Simulation summary

At the r2SCAN+rVV10 level, atomic H adsorbed on Si(100)-(2×1), with one NH2 and one H on each dimer, and every NH2 on the same side of the row (θ = 0.85 nm⁻²) (remark: a self-trapped state could be lower; the gap nearly closes, so it's sensitive to the cell and method) shows a Q_Bader(adsorbate), net of 0.43 e, a VL shift upon adsorption of -1.02 eV and an absolute Hirshfeld spin moment of the adsorbate of 0.00 Bohr magnetons. According to rev-vdW-DF2, CHOH adsorbed on the Ir(211) surface has an adsorbate net charge from Bader charge analysis of -0.08 e, an adsorption-induced work function shift Δφ for a surface area of 1.09 nm² per adsorbate of -0.02 eV and a highest harmonic wavenumber of the adsorbate of 3346 cm^-1. At the r2SCAN+rVV10 level, SiMe3(OEt) adsorbed on amorphous Si2N2O with 1.7 NH2, 3.4 OH and 3.4 NH per nm² (associative (non-dissociative) adsorption at 0.85 nm⁻²) (remark: one small patch, and a learned potential made the glass; the surface is metastable, as it has a lower form) shows a Q_Bader(adsorbate), net of 0.02 e and a VL shift upon adsorption of -0.52 eV. According to rev-vdW-DF2, surface-bound Mo(CH₃C(O)CC(CH₃)O) on molybdenum (110) has an adsorbate net charge from Bader charge analysis of -1.25 e, an adsorption-induced work function shift Δφ for a surface area of 1.12 nm² per adsorbate of -0.66 eV and a highest harmonic wavenumber of the adsorbate of 3052 cm^-1.